{"formula": "rhombohedral Cr₂GeO₆Zn", "sg": "R3", "case": "Ge-site Sn, 1 of 4 replaced", "xc": "DFT (PBEsol)", "net spin moment of the cell [μB]": 24, "largest spin moment on one atom [μB]": 2.542}
{"formula": "trigonal ClSbTe", "sg": "P3m1", "case": "neutral Cl-site vacancy, supercell size: 27 atoms", "xc": "r2SCAN+D4", "remark": "doubtful", "net spin moment of the cell [μB]": 0.500, "largest spin moment on one atom [μB]": 0.058}
{"formula": "cubic perovskite O₃SiSr", "case": "Si-site Cr, 1 of 8 replaced", "xc": "PBEsol+SOC", "net spin moment of the cell [μB]": 2.002, "largest spin moment on one atom [μB]": 1.901, "largest orbital moment on one atom, in size [μB]": 0.148}
{"formula": "orthorhombic ordered Hf₀.₂₅Zr₀.₇₅O₂", "sg": "C222", "case": "Zr-site Nb (site 1 of 2), 1 of 12 replaced", "xc": "r2SCAN meta-GGA", "net spin moment of the cell [μB]": 1, "largest spin moment on one atom [μB]": 0.539}
{"formula": "rock salt PbSe", "sg": "Fm3̄m", "case": "Pb-site Ni, 1 of 16 replaced", "xc": "mBEEF", "net spin moment of the cell [μB]": 2, "largest spin moment on one atom [μB]": 1.426}
{"formula": "rhombohedral GeIn₂MnO₆", "sg": "R3", "case": "neutral In-site vacancy (site 2 of 2), supercell size: 40 atoms", "xc": "r2SCAN meta-GGA", "net spin moment of the cell [μB]": 17, "largest spin moment on one atom [μB]": 4.313}
{"formula": "Sr3Sn2O7", "sg": "Cmcm", "case": "H substituting for O (site 1 of 4), 1 in 28", "xc": "AM05", "remark": "doubtful: the moment doesn't fit the electron count, so bands are partly filled on this k-mesh", "net spin moment of the cell [μB]": 0.896, "largest spin moment on one atom [μB]": 0.189}
{"formula": "monoclinic Cl₄CrLi₂", "sg": "C2/c", "case": "Li-site Cd (6-fold site), 1 of 8 replaced", "xc": "DFT (PBEsol)", "remark": "not the ground state", "net spin moment of the cell [μB]": 17, "largest spin moment on one atom [μB]": 3.723}
{"formula": "cubic F₆Fr₂RhTl", "sg": "Fm3̄m", "case": "Tl-site Mg, 1 of 4 replaced", "xc": "HSE06 hybrid DFT", "net spin moment of the cell [μB]": 1, "largest spin moment on one atom [μB]": 0.310}
{"formula": "wurtzite TeZn", "case": "Zn-site P, 1 of 18 replaced", "xc": "EV93", "net spin moment of the cell [μB]": 0.993, "largest spin moment on one atom [μB]": 0.284}
{"formula": "Li2In2STe3", "sg": "C2", "case": "neutral In vacancy, 32-atom cell", "xc": "r2SCAN+D3(BJ)", "net spin moment of the cell [μB]": 1, "largest spin moment on one atom [μB]": 0.292}
{"formula": "monoclinic Al₂AsIn₄P₅", "sg": "Cm", "case": "neutral In-site vacancy (site 2 of 4), supercell size: 48 atoms", "xc": "r2SCAN meta-GGA", "net spin moment of the cell [μB]": 3, "largest spin moment on one atom [μB]": 0.427}
{"formula": "UCdO4", "sg": "Cmmm", "case": "neutral U-on-Cd antisite, 24-atom cell", "xc": "mBEEF", "net spin moment of the cell [μB]": 4.002, "largest spin moment on one atom [μB]": 1.096}
{"formula": "KCuH2", "sg": "I-42d", "case": "Mg substituting for Cu, 1 in 8", "xc": "DFT-LDA", "remark": "doubtful", "net spin moment of the cell [μB]": 0.011, "largest spin moment on one atom [μB]": 0.000}
{"formula": "KBaCoH6", "sg": "F-43m", "case": "neutral H interstitial, 36-atom cell", "xc": "DFT (PBEsol)", "remark": "doubtful", "net spin moment of the cell [μB]": 0.100, "largest spin moment on one atom [μB]": 0.021}
{"formula": "In4Ga2P5As", "sg": "Pm", "case": "neutral In vacancy (site 1 of 4), 24-atom cell", "xc": "DFT-LDA", "remark": "doubtful: the moment doesn't fit the electron count, so bands are partly filled on this k-mesh", "net spin moment of the cell [μB]": 0.781, "largest spin moment on one atom [μB]": 0.199}
{"formula": "HfMnO4", "sg": "P2/c", "case": "N substituting for O (next to 2 Hf and 1 Mn), 1 in 16", "xc": "DFT (PBEsol)", "remark": "not the ground state", "net spin moment of the cell [μB]": 11, "largest spin moment on one atom [μB]": 2.435}
{"formula": "wurtzite SeZn", "sg": "P6₃mc", "case": "Zn-site Ag, 1 of 18 replaced", "xc": "r2SCAN+rVV10", "remark": "doubtful", "net spin moment of the cell [μB]": 0.267, "largest spin moment on one atom [μB]": 0.040}
{"formula": "Fr2LiYAt6", "sg": "I4/mmm", "case": "Te substituting for At, 1 in 18", "xc": "r2SCAN+D3(BJ)", "net spin moment of the cell [μB]": 1, "largest spin moment on one atom [μB]": 0.462}
{"formula": "Cu2CdSiSe2Te2", "sg": "C2", "case": "Bi substituting for Si, 1 in 5", "xc": "DSH", "remark": "doubtful", "net spin moment of the cell [μB]": 1}
{"formula": "trigonal HgMg₂S₄Zn", "sg": "P3m1", "case": "Hg-site Tl, 1 of 4 replaced", "xc": "DFT-LDA", "remark": "doubtful: the moment doesn't fit the electron count, so bands are partly filled on this k-mesh", "net spin moment of the cell [μB]": 0.553, "largest spin moment on one atom [μB]": 0.089}
{"formula": "tetragonal Ca₂N₂Ni", "sg": "I4/mmm", "case": "Ni-site Pd, 1 of 6 replaced", "xc": "GAM", "remark": "doubtful: a missing or small moment may come from starting with too little spin, or none", "net spin moment of the cell [μB]": 1.904}
{"formula": "CdZn3O4", "sg": "Pmn21", "case": "Ag substituting for Cd, 1 in 4", "xc": "r2SCAN+D3(BJ)-ATM", "net spin moment of the cell [μB]": 0.999, "largest spin moment on one atom [μB]": 0.264}
{"formula": "β-GaS", "sg": "P6₃/mmc", "case": "Ga-site Hf, 1 of 16 replaced", "xc": "vdW-DF-C09", "remark": "doubtful: the moment doesn't fit the electron count, so bands are partly filled on this k-mesh", "net spin moment of the cell [μB]": 0.750, "largest spin moment on one atom [μB]": 0.342}
{"formula": "orthorhombic BeCl₃Rb", "sg": "Cmc2₁", "case": "neutral F interstitial defect, supercell size: 30 atoms", "xc": "DFT-LDA", "net spin moment of the cell [μB]": 1, "largest spin moment on one atom [μB]": 0.361}
{"formula": "monoclinic Al₄BGa₃N₈", "sg": "Cm", "case": "neutral native B interstitial, supercell size: 48 atoms", "xc": "EV93", "net spin moment of the cell [μB]": 1, "largest spin moment on one atom [μB]": 0.274}
{"formula": "orthorhombic CdMgO₄Zn₂", "sg": "Amm2", "case": "Zn-site Mn, 1 of 8 replaced", "xc": "DFT (PBEsol)", "net spin moment of the cell [μB]": 4.927, "largest spin moment on one atom [μB]": 4.182}
{"formula": "LiNbO3-type O₃SnZn", "sg": "R3c", "case": "Sn-site Cd, 1 of 8 replaced", "xc": "r2SCAN meta-GGA", "net spin moment of the cell [μB]": 2, "largest spin moment on one atom [μB]": 0.236}
{"formula": "Cs2TeI4", "sg": "I4/mmm", "case": "Sb substituting for Te, 1 in 4", "xc": "HLE17", "net spin moment of the cell [μB]": 1, "largest spin moment on one atom [μB]": 0.412}
{"formula": "Pb2MoO5", "sg": "C2/m", "case": "F substituting for O (site 3 of 4), 1 in 20", "xc": "r2SCAN meta-GGA", "net spin moment of the cell [μB]": 1}
{"formula": "orthorhombic AsRhS", "sg": "Pca2₁", "case": "Rh-site Ni, 1 of 8 replaced", "xc": "EV93", "remark": "doubtful: the moment doesn't fit the electron count, so bands are partly filled on this k-mesh", "net spin moment of the cell [μB]": 0.746, "largest spin moment on one atom [μB]": 0.339}
{"formula": "Cd5ZnSTe5", "sg": "P3m1", "case": "neutral Cd vacancy (site 4 of 5), 36-atom cell", "xc": "DFT (PBEsol)", "remark": "doubtful: the moment doesn't fit the electron count, so bands are partly filled on this k-mesh", "net spin moment of the cell [μB]": 0.622, "largest spin moment on one atom [μB]": 0.050}